| compound | symmetry | functional | result |
|---|---|---|---|
| CsCoUSe3 | P21/m | r2SCAN+rVV10 | density of states at the Fermi energy including spin-orbit interaction 0.33 per eV per atom |
| Mg5Rh2AgIn2 | P4/mbm | DFT (r2SCAN) | rhodium 4d density of states at the Fermi energy per eV per rhodium atom 0.39; silver 4d density of states at the Fermi energy per eV per silver atom 0.024; indium 5s density of states at the Fermi energy per eV per indium atom 0.081; indium 5p density of states at the Fermi energy per eV per indium atom 0.49 |
| MgNiBr4 | R-3m | r2SCAN+U+rVV10 | electron mass m* in the basal (ab) plane 2.2 m0 |
| Sr2NiPdIn4 | Amm2 | DFT (r2SCAN) | modulus of the palladium nuclear quadrupole coupling e²Qq/h 120 MHz; maximum palladium nuclear quadrupole resonance (NQR) frequency 35.8 MHz |
| ordered Rb0.5K1.5ZnPb | Pm | DFT (r2SCAN) | effective electron mass in the b direction 0.44 m0; electron mass 10° off the [10−1] direction 0.62 m0; electron mass 13° off the [101] direction 1.4 m0 |
| Tl3ErI6 | C2 | r2SCAN+rVV10 shifted to the HSE06 gap | long-wavelength refractive index 2.20; optical permittivity ε_opt 4.85; 589 nm refractive index 2.33; optical birefringence (λ → ∞) 0.102; birefringence at 589 nm 0.131; νd 13 |
| TlRa2LaCu2O7 | Pmm2 | DFT (r2SCAN) | electron band mass 0.92 m0 |
| V2Rh3Ir3 | Pmmm | DFT (r2SCAN) | average net Bader charge per V atom 1.36 e; average net Bader charge per Rh atom -0.31 e; average net Bader charge per Ir atom -0.60 e |